Calculated properties

crystal  case  method  remark  result
missing O atom near the interface of noncrystalline Al₂O₃ with the β-Ga₂O₃(2̄01) surface  distance into β-Ga₂O₃ from interface 1: 3.3 Å  hybrid DFT (HSE06)  one site in one model; this method missed its lab check  (+2/0) trap energy level above the β-Ga₂O₃ valence band (E_T − E_V) 3.06 eV
missing O atom near the interface of noncrystalline SiO₂ with the β-Ga₂O₃(2̄01) surface  1.7 Å from interface 1 on the β-Ga₂O₃ side, 3-fold Ga-coordinated site  HISS  one site in one model; a metastable level in HSE06; the same calculation in HSE06 missed its lab check  (+1/0) trap energy level above the β-Ga₂O₃ valence band (E_T − E_V) 3.70 eV